Simulation summary

crystal	symmetry	case	theory	remark	result
Co at the coincidence interface of Rh(111) with bcc Ta(110)	-	areal solute density 1/0.75 nm⁻², commensurate 6:5 surface cells, θ = 19.5°, ε(Ta) = -0.4%, -2.4%	r²SCAN	not checked against measurements; an idealized interface, with no sites tried inside the Ta; the host has moments that may be an artifact; the conductor would break within itself first	energy of segregation to the free tantalum fracture surface from substitutional solution in bulk rhodium (negative when exothermic) 0.04 eV
perovskite SrZrO3 with 2 Er for Zr and 1 O vacancy in 8 formula units	-	lowest arrangement found, stress-free, space group Pm, pseudocubic axes a ≤ b ≤ c, single domain at 0 K and fixed strain	LDA	the same calculation in r2SCAN+rVV10 missed its lab check; the cell is polar, so this may be a frozen ferroelectric's response	average static dielectric constant 30.1; εs along a 36.1; static κ along the b axis 26.1; static dielectric tensor component εcc 28.1
NH2/H-terminated AlN(10-10) (one NH2 on each surface Al, one H on each surface N)	-	band of the Al-N stretch of NH bonded to Al and Hf (mixed with the Hf-N stretch of NH bonded to Al and Hf; wag of NH2 bonded to Al and Hf; one mode per cell) at the reacting site after the step N-H* + HfCl4 → N-HfCl3* + HCl, cell area 0.9 nm²	r2SCAN+rVV10	noisy force constants; the product may have lower forms	portion of the band attributable to the stated motion 33 %
isolated Hf adatom on Ni(111) at an A step (square microfacet)	-	-	transition-state theory on RPBE	the same calculation in r2SCAN+rVV10 missed its lab check on barriers; the prefactor is assumed, and may be tenfold off; only a scale, as the barrier is under 3 kT	push-out rate per path for descending the step at 400 °C 1.5e+11 s⁻¹
amorphous HfO2 with 6.7 OH/nm²	-	band of the O-H stretch of hydrogen-bonded OH bonded to two Hf (the lower in wavenumber of 2 such; one mode per cell) at the reacting site after the step O-H* + O-HfCl3* → (O)2HfCl2* + HCl (earlier: HfCl4 binds at O-H and loses Cl as HCl), cell area 1.2 nm²	rev-vdW-DF2	not checked against measurements; one small patch, and a learned potential made the glass; the product may have lower forms	integrated IR absorption intensity per cell, polarised along the surface normal 35 km/mol
aqueous [Ba(C2H3O2)(H2O)8]⁺	-	tricapped trigonal prismatic, singlet, ligand bound by 1 carboxyl O; ligand, in any protonation state: acetate	ωB97M-V/SMD//B3LYP-D4 with no outer waters	-	E_HOMO -10.027 eV; orbital energy of the possibly diffuse LUMO 0.276 eV; solvation energy ΔE_solv in implicit solvent -345.3 kJ/mol; μ about the COM 15.38 D
palladium silicide	No. 189	Ir impurity, chemical potentials bounded by the elemental phases or spontaneous vacancy formation, competing compounds not considered	optB86b-vdW on r2SCAN geometries	not checked against measurements; this route is in doubt	Q_int (equilibrium, Pd-rich, from the most stable site) 2.63 eV; Q_int (equilibrium, Si-rich, from the most stable site) 3.64 eV
Ti at the Σ9 (221)[1-10] symmetric tilt grain boundary in fcc Ir	-	substituting for Ir, 2.25 solute atoms per nm²	PBEsol with spin–orbit coupling + Landauer transport	the same calculation in r2SCAN missed its lab check on pure metals' clean boundaries; may not be converged	solute-induced increase in specific grain boundary resistance 0.146 fΩ m²; resistance-area product 0.817 fΩ m²; average electron reflection coefficient 60.5 %; Landauer conductance per unit area 0.7397 ×10¹⁵ S/m²
Ag substituting for Cu at the (211) twin boundary in θ-CuAl2	-	Cu-site substitution at the site of greatest compression, GB area per solute 0.74 nm²	r²SCAN	not checked against measurements	segregation energy relative to a substitutional site in bulk CuAl2 (negative = favorable segregation) -0.01 eV
amorphous indium zinc oxide with an atomic In:Zn ratio of 5:1	-	In atom (bonded to 6 O; 2.58 Å from the defect) at interstitial H (charge -1; as a hydroxyl; nearest metals Zn at 2.4 Å, In at 2.6 Å, In at 2.9 Å, In at 3.0 Å and In at 3.0 Å)	HSE06 on r2SCAN geometries	such values missed their lab check, which had only other elements; a learned potential made the glass; the structure isn't a minimum in HSE06; it may ionize in a larger cell; metals trap two of the electrons, and in HSE06 such forms are almost never as stable as charge +1; includes a lasting rearrangement of the glass	quadrupole coupling constant C_Q of ¹¹⁵In 199 MHz
wurtzite GaN	P63mc	Mn on Ga's site next to Sc on Ga's site, charge +2, spin 1, about Cs symmetry, nucleus: Sc with 4 N at 2.04 to 2.14 Å, part of the defect, 3.18 Å from the atom with the most spin	PBEsol on HSE06 geometries	transition-metal guests' couplings missed their lab check	isotropic component of the ⁴⁵Sc hyperfine interaction 9.39 MHz; b(⁴⁵Sc) (where A∥ = a + 2b) 1.00 MHz
α-cristobalite SiO2(101) with a single-silanol density of 4.9 nm⁻²	-	reaction OH* + EtOH → OEt* + H2O (surface group's replacement), 1.63 nm² supercell	r2SCAN+rVV10	-	TS bond length of the new H-O bond 1.28 angstrom; TS bond length of the new Si-O bond 1.78 angstrom; saddle-point distance R(O···H) of the bond broken in the reaction 1.14 angstrom; saddle-point distance R(Si···O) of the bond broken in the reaction 1.92 angstrom; transition-state ν_imag (lower bound) 893 cm⁻¹
Si vacancy close to the SiO2/strained Si0.75Ge0.25(110) interface (in-plane lattice constant of Si)	-	at a depth of 2.9 Å in the Si0.75Ge0.25 from interface 1, with 2 Ge + 2 Si as nearest neighbors	HISS	one site in one model; a metastable level in HSE06; includes a wider rearrangement of the stack; the carrier is trapped on other atoms nearby; its rebonding leaves an atom further out short of a bond; not converged with the cell's size; the same calculation in HSE06 missed its lab check	E(0/-1) − EV, with EV of Si0.75Ge0.25 0.95 eV
clean Mo(110) + 3.6 Cl/nm²	-	recoil ejection of MoCl from the surface, kick along the outward normal to the group MoCl as a whole with ligands that it shared with its neighbours, which has 10 Mo-Mo and 2 Cl-Mo bonds to the surface and whose Mo lies 1.92 Å below the highest atom, 0.84 nm² cell at 0 K	r2SCAN+rVV10 on r2SCAN geometries	the same calculation in r2SCAN missed its lab check on differences between elements' cohesive energies	neutral MoCl removal energy at frozen geometry 9.11 eV
disilicon dinitride oxide	No. 36	point defect Fe_Si, spin state with total moment 5 μB for defect charge -1 and 4 μB for defect charge -2	DD-r2SCAN	such values missed their lab check	vertical emission energy for radiative electron capture at charge state -1 1.60 eV; vertical electron photoionization energy of the defect in charge state -2 3.26 eV; vertical PL energy, valence band hole captured by the defect at q = -2 4.79 eV; vertical photoionisation energy for hole release from charge state -1 6.45 eV
amorphous Ga-Zn oxide (Ga:Zn = 2:1)	-	Ga atom (bonded to 5 O; 3.87 Å from the defect) at an O vacancy holding one H (charge -1; as H on metal; the missing O was bonded to 2 Ga and 1 Zn; nearest metals Ga at 1.6 Å, Zn at 1.8 Å, Ga at 3.1 Å, Zn at 3.4 Å and Ga at 3.5 Å)	r²SCAN	not checked against measurements; a learned potential made the glass; metals trap two of the electrons; without the cell's charged background, about 0.2 eV higher per unit of positive charge; with the core hole its sign may differ	initial-state Ga 1s binding energy relative to the average for gallium in the defect-free film -0.32 eV; initial-state ΔBE(Ga 1s) vs. the same atom without the defect -0.04 eV